Simulation summary

hexagonal La2O3 in P-3m1, N on O's site next to Zr on La's site, charge 0, on the O site with 4 La at 2.37 to 2.45 Å, atom: Zr with 1 N at 1.97 Å and 3 O at 2.05 Å, part of the defect by PBEsol ΔSCF on r2SCAN geometries (remark: such values missed their lab check, which had only other elements) → core-level Zr 3d binding-energy shift (relative to Zr on La's site at charge +1) -0.83 eV
thermal ALD of NiSi on Ni/Si-terminated NiSi(010) (axes b < a < c) from Ni(dmap)2, then SiH4, doses: 10 Pa for 2 s then 100 Pa for 10 s, with 5 s purges, dmap: 1-dimethylamino-2-propoxide by a mean-field microkinetic model on optB88-vdW//rev-vdW-DF2 (worse than guessing on published processes) (remark: this model missed its lab check; growth from the precursor alone may be false; the precursor already loosens a ligand as it lands; the model has no sink for the precursor's carbon, so any that stays limits growth; saturation is unsure, as dense layers rebuild the surface; unlimited, CVD-like growth from an endless supply of gas, off the film's composition, with solid C favoured; the amount may depend on the film's assumed reach) → net Ni growth per cycle (200 °C) 44 atoms/nm², net Si growth per cycle (200 °C) 87 atoms/nm², net Ni growth per cycle (300 °C) 58 atoms/nm², net Si growth per cycle (300 °C) 120 atoms/nm²
antipolar Pbca-Hf$_{0.5}$Zr$_{0.5}$O$_{2}$ with 3.12% of the host cations replaced by beryllium and 1.56% of the oxygen sites left vacant to compensate, on a (111) polar-phase template at -2% epitaxial strain, in its own energetically favored orientation, one Zr$_{16}$Hf$_{15}$BeO$_{63}$ quasirandom configuration by r2SCAN+rVV10 (remark: not checked against measurements) → energy relative to the polar Pca21 film -16.2 meV per formula unit
a-InZnO (In:Zn = 1:5), O atom (bonded to 1 In and 3 Zn; 2.83 Å from the defect) at an O vacancy (charge 0; the missing O was bonded to 1 In and 3 Zn; nearest metals Zn at 1.7 Å, Zn at 1.7 Å, Zn at 1.7 Å, In at 2.5 Å and In at 3.4 Å) by r2SCAN meta-GGA (remark: not checked against measurements; a learned potential made the glass; with the core hole its sign may differ) → initial-state O 1s binding-energy shift (relative to its element's mean in the defect-free film) 0.12 eV, initial-state O 1s binding-energy shift (relative to the same atom without the defect) 0.06 eV
2H-MoS$_{2}$, complex of a nitrogen substitutional on sulfur and a nitrogen substitutional on sulfur, 2H polytype, at the measured lattice, charge 0, D3h symmetry, local vibrational mode: the 4th highest of 4, mostly of atoms other than the defect's N and N, in a phonon gap by r2SCAN meta-GGA (remark: the structure may be metastable in r2SCAN) → share of the mode's kinetic energy (on a Mo 2.03 Å from the defect's N, the highest in share of 3 such) 0.22, share of the mode's kinetic energy (on a Mo 2.03 Å from the defect's N, the 2nd highest in share of 3 such) 0.22, share of the mode's kinetic energy (on a Mo 2.03 Å from the defect's N, the 3rd highest in share of 3 such) 0.20
reaction Rh(MeCp)(chd)* + O* → Rh(MeCp)* + cyclo[CH(O)CHCH2CH2CHCH]* on Rh(100), chd: 1,3-cyclohexadiene by optB88-vdW//rev-vdW-DF2 (remark: the same calculation in rev-vdW-DF2 missed its lab check; an adsorbed state has a lower form, perhaps behind a barrier; the path may rise further; only an estimate, as no saddle converged) → activation barrier from the separately adsorbed reactants 0.60 eV
bare (100)-oriented copper surface, ordered monolayer of the carboxylic acid C8H8O2 (R-COOH → RCOO* + ½ H2, R = benzyl) by BEEF-vdW on rev-vdW-DF2 geometries (remark: this kind of calculation missed its lab check) → packing density with the lowest energy per molecule (out of 3.94, 4.51 and 5.26) 3.94 molecules/nm²
amorphous In-Ga oxide (In:Ga = 1:5), Ga atom (bonded to 4 O at 1.82 to 1.89 Å), defect-free, quenched sample 3 by LAK on r2SCAN geometries (remark: such values missed their lab check; a learned potential made the glass) → quadrupole coupling C_Q of ⁷¹Ga -18.4 MHz
wurtzite AlN in P6$_{3}$mc, complex of a boron substitutional on aluminum and a carbon substitutional on nitrogen, charge 0, spin 1/2, about C1 symmetry, nucleus: Al with 3 N at 1.87 to 1.90 Å and 1 C at 2.00 Å, 2.0 Å from the atom with the most spin by HSE06 hybrid DFT → quadrupole coupling eQVzz/h of ²⁷Al 4.12 MHz, field-gradient asymmetry η 0.65, net spin on the atom (in its Voronoi cell) 0.011 electrons, net s spin on the atom (in its PAW sphere) -0.002 electrons, net d spin on the atom (in its PAW sphere) 0.005 electrons
HF/H$_{3}$PO$_{4}$ attack on the Si–N bond of Si(OSiH$_{3}$)(NH$_{2}$)$_{2}$–NHSiH$_{3}$ (SiON cluster model) in water, reactants plus 3 explicit H2O, preformed etchant complex conc. 1 M, associative mechanism by ωB97M-V/SMD//B3LYP-D4 (remark: this method missed its lab check; the change with temperature is unreliable; probably overstates the barrier, as another protonated group would leave first; another of the molecules may react from a side branch more easily; ωB97M-V's Si-N barriers are far below those from measured etch rates) → Gibbs energy barrier at 80 °C (largest rise from the reactants or any minimum reached first, even off the path) 80.4 kJ/mol, log10 of the Eyring rate per bond in s⁻¹ (80 °C, 1 mol/L of preassociated etchant) 1.0, Gibbs energy barrier at 160 °C (largest rise from the reactants or any minimum reached first, even off the path) 79.6 kJ/mol, log10 of the Eyring rate per bond in s⁻¹ (160 °C, 1 mol/L of preassociated etchant) 3.4
Ru in Fm-3m, in shear on (111) along [11-2], other stresses relaxed by RPBE (remark: past the first instability in r2SCAN) → true shear stress (at 10.5% shear strain) 14.1 GPa, true shear stress (at 14% shear strain) 17.8 GPa, true shear stress (at 17.5% shear strain) 20.3 GPa, true shear stress (at 21% shear strain) 21.4 GPa, true shear stress (at 24.5% shear strain) 20.6 GPa
TiAl3 in I4/mmm, cleavage on the (100) plane, D022 structure, cut between atomic planes 1.91 Å apart, with Ti and Al outermost on both sides by r2SCAN meta-GGA (remark: r2SCAN probably overstates the clean faces' magnetism) → largest atomic magnetic moment (at a rigid opening of 0.8 Å) 0.26 μB, largest atomic magnetic moment (at a rigid opening of 1.05 Å) 0.36 μB, largest atomic magnetic moment (at a rigid opening of 1.4 Å) 0.51 μB, largest atomic magnetic moment (at a rigid opening of 1.9 Å) 0.61 μB, largest atomic magnetic moment (at a rigid opening of 2.6 Å) 0.53 μB, largest atomic magnetic moment (at a rigid opening of 3.6 Å) 0.38 μB